First-principles data

At the r2SCAN level, an O atom (neighbours Ga at 1.80 Å (which has 3 O), Zn at 1.97 Å (4 O), Zn at 2.00 Å (4 O); 2.63 Å from the defect) at an O vacancy (charge +1; the missing O was bonded to 2 Ga and 1 Zn; nearest metals Ga at 1.8 Å, Ga at 1.8 Å, Zn at 2.2 Å, Ga at 3.2 Å and In at 3.4 Å) in amorphous InGaZnO4 of low density (5.24 g/cm³) (remark: a learned potential made the glass; this form is never the stable one in HSE06) shows a site-projected s spin magnetisation (PAW sphere) of 0.005 electrons and a p-electron spin moment of the atom within its PAW sphere of 0.056 electrons.